DFT results

At the r²SCAN ΔSCF on r²SCAN+rVV10 geometries level, a surface W atom (bonded to H and 10 W; level with the adsorbate-free surface's top heavy atom; one of 2 alike) beside reacted Hf(NMe2)4 (split into C8H23HfN4 (on W) and H (on W)) on bare W(110) (coverage 0.88 per nm²) (remark: its lab check passed, but had no case like this; other products may be lower) shows a core-level W 4f7/2 binding energy (from the Fermi level, calibrated to one measured line) of 31.16 eV, a core-level W 4f7/2 binding-energy shift (relative to the substrate's own line) of -0.23 eV, an initial-state part of the W 4f7/2 shift (relative to the substrate's own line) of -0.13 eV and a final-state (screening) part of the W 4f7/2 shift (relative to the substrate's own line) of -0.10 eV.

According to HSE06 on r²SCAN geometries, an O atom (bonded to 3 Ga; 3.62 Å from the defect) at an O vacancy holding one H (charge +1; as H on metal; the missing O was bonded to 3 Ga; nearest metals Ga at 1.8 Å, Ga at 2.0 Å, Ga at 2.0 Å, Zn at 3.2 Å and Ga at 3.4 Å) in amorphous Ga-Zn oxide (Ga:Zn = 5:1) (remark: such values missed their lab check; a learned potential made the glass; includes a lasting rearrangement of the glass) has a quadrupole coupling C_Q of ¹⁷O of 4.31 MHz.